KCoO2 (P4/nmm) was studied in r²SCAN+U, where its first-order pressure coefficient of the electronic gap equals 1.2 meV/GPa, its computed volumetric deformation potential of the energy gap equals -0.08 eV, its computed dE_g^dir/d ln V equals -0.30 eV, its volume dependence of the magnetic moment, ∂ln m/∂ln V equals 0.07 and its bulk modulus under hydrostatic loading equals 71.8 GPa.
Within DFT-r2SCAN, ScPdPtCu (I-4m2) is found to have a mean Sc Bader volume of 9.5 Å^3, a mean Pd Bader volume of 17.6 Å^3, a mean Pt Bader volume of 21.1 Å^3 and a mean Cu Bader volume of 12.6 Å^3.
Sr2CaZn2 (P4/mbm) was studied in DFT-r2SCAN, where its ε_2 at 0.5 eV excluding the intraband (Drude) term equals 70, its ε_2 at 0.75 eV excluding the intraband (Drude) term equals 46, its ε_2 at 1 eV excluding the intraband (Drude) term equals 33, its ε_2 at 1.25 eV excluding the intraband (Drude) term equals 22, its ε_2 at 1.5 eV excluding the intraband (Drude) term equals 12 and its ε_2 at 2 eV excluding the intraband (Drude) term equals 5.9.
Within DFT-r2SCAN, Ti9In3O2 (C2) is found to have an average Ti Bader charge of 0.86 e, an average In Bader charge of -1.54 e and an average O Bader charge of -1.55 e.
Within DFT-r2SCAN, NdNiC2 (Amm2) is found to have an ε_2 at 3 eV excluding the intraband (Drude) term of 10 and an ε_2 at 5 eV excluding the intraband (Drude) term of 5.7.
Within DFT-r2SCAN, Fe5CoSi2 (P-4m2) is found to have a formation energy per atom of -0.26 eV/atom.
Within DFT-r2SCAN, KCaNb2O6F (Imma) is found to have a V/N of 13.4 Å³/atom.
Within DFT-r2SCAN, Sc3PdAl3Sn2 (P-62m) is found to have an orbital-resolved DOS at E_F for Sc 3d (eV⁻¹ per Sc atom) of 0.79, an orbital-resolved DOS at E_F for Pd 4d (eV⁻¹ per Pd atom) of 0.26, an orbital-resolved DOS at E_F for Al 3p (eV⁻¹ per Al atom) of 0.23, an orbital-resolved DOS at E_F for Sn 5s (eV⁻¹ per Sn atom) of 0.024 and an orbital-resolved DOS at E_F for Sn 5p (eV⁻¹ per Sn atom) of 0.17.
SnSO4 (tin(II) sulfate) (P2_1/c) was studied in DFT-r2SCAN, where its effective electron mass at 4° to the ab-plane normal equals 0.74 m_e, its m_e* at 4° from a equals 1.0 m_e and its electron effective mass along [010] equals 1.2 m_e.
La4SbS3 (Pmmm) was studied in r²SCAN+rVV10, where its unscreened Drude plasma energy equals 4.20 eV, its unscreened plasma energy (minimum over polarisation directions) equals 3.29 eV, its ħω of the lowest plasmon equals 11.35 eV, its percentage of solar radiation absorbed by an opaque slab equals 54 %, its T_vis of a 10 nm film equals 67 % and its width of the photon-energy range with hyperbolic dispersion equals 0.00 eV.
Within r²SCAN+rVV10, FrH4I3 (C2/m) is found to have a H 1s orbital occupancy per atom of 1.0, an occupied H 1s band center relative to the valence band maximum of -4.96 eV, an I 5p orbital occupancy per atom of 5.2 and an occupied I 5p band center relative to the valence band maximum of -1.40 eV.
Within r²SCAN+rVV10, Cs3CeNd2S6 (C2/m) (remark: 4f levels left out) is found to have a computed smallest valence-to-conduction band separation at the same k-point of 0.57 eV.
BiCmV2O8 (I-4m2) was studied in r²SCAN shifted to the HSE06 gap, where its refractive index perpendicular to the c axis at 589 nm equals 2.13 and its index of refraction along c at a wavelength of 589 nm equals 2.33.
Zr3Be2B4 (C2/m) was studied in DFT-r2SCAN, where its DOS at the Fermi level equals 0.29 per eV per atom.
La2AgSn (P4/mmm) was studied in DFT-r2SCAN, where its site-resolved magnetic moment (La) equals 0.12 Bohr magnetons.
Within DFT-r2SCAN, Sr3Pt4In4 (Immm) is found to have a distance between the nearest platinum and indium atoms of 2.74 Å and a distance between the nearest strontium and platinum atoms of 3.21 Å.